Compound	Space group	System	Method	Theoretical electronic band gap [eV]
Cs2SrZn2S4	C2/m	(1 1 0) surface, 11.8 Å thick	WC	2.65
TiV2Mo	F-43m	(1 1 0) surface, 6.5 Å thick	hybrid DFT (HSE06)	0.00
La2Sc	R32	(10-10) surface, 3.6 Å thick	HSE12s+SOC	0.00
SiGeS2	C2	-	HSE06+D3	1.00
Sb2OSSe	C2/m	two-dimensional crystal, 1 layer thick	rVV10	1.64
CoPTe	Pca21	(100) surface, 5.8 Å film	mBEEF	0.43
Ru2OsP12	P1	-	B3LYP	2.47
Lu2SnCl2	P-3m1	two-dimensional crystal, 1 layer thick	r²SCAN+D3(BJ)	0.00
LiTlSe2	I-42d	(1 1 0) surface, 8.4 Å thick	hybrid DFT (HSE06)	2.13
NbFeNi2	I4/mmm	(1 0 0) surface, 5.4 Å thick	DFT (r2SCAN)	0.00
MgCd2Hg2S5	I-4m2	-	HISS+SOC	2.12
PbMn2Cl6	P-31m	(11-20) surface, 12.9 Å thick	hybrid DFT (HSE06)	4.26
Ti6SnSb2	P-62m	(10-10) surface, 6.2 Å thick	DFT (r2SCAN)	0.00
Rh4Zn3Sb	I4/mmm	(1 0 0) surface, 4.3 Å thick	hybrid DFT (HSE06)	0.00
Rb2Co2NiS4	Fmmm	(1 1 0) surface, 7.3 Å thick	HSE12s	1.16
MgScZr2	-	(110) film, about 9 Å thick, with Li for the outermost Mg	hybrid DFT (HSE06)	0.00
Mg3IrAu2	P4/mmm	(1 1 0) surface, 6.6 Å thick	DFT (PBEsol)	0.00
MgPb3S4	R-3m	(11-20) surface, 4.0 Å film	hybrid DFT (HSE06)	3.08
La2Hf	Immm	-	hybrid DFT (HSE06)	0.00
BaZn2InSn	P4/nmm	(1 0 0) surface, 9.3 Å thick	HISS	0.00
MgTl2Cl4	C2/m	(0 0 1) surface, 15.1 Å thick	hybrid DFT (HSE06)	4.45
Co3Pt	I4/mmm	(100) surface, 5.4 Å film	hybrid DFT (HSE06)	0.00
Co2Ag3Cu3	C2/m	-	PBEsol+DMFT	0.00
CrAs2	Cmc21	(010) surface, 17.0 Å film	DFT (LDA)	0.00